rhombohedral InAg₅Mg₄ (space group #166) by r2SCAN => enthalpy of formation -0.2 eV per atom
triclinic potassium dimolybdate (space group #2) by r2SCAN+rVV10 => enthalpy of formation -2.3 eV per atom
tetragonal CuSrSF (space group #129) by r2SCAN+rVV10 => enthalpy of formation -2.3 eV per atom
monoclinic Ga₁₂Si₃₆C₃₆PN₁₁ (space group #8) by r2SCAN => enthalpy of formation -0.4 eV per atom